Computed values

compound, space group, system, theory, E_vac − EF [eV]
(101̄1) Ru₇Ta₆ surface, "R3̄m, #166", film thickness 13.1 Å, WC, 3.85
(100) Zn₅Pd₂Ir surface, "I4/mmm, #139", film thickness 5.8 Å, HSE06, 4.50
(101) In₂Pt surface, "I4/mcm, #140", film thickness 4.2 Å, PBEsol, 4.37
(110) Ga₃Ni₂Co surface, "P4/mmm, #123", film thickness 8.0 Å, HSEsol, 4.83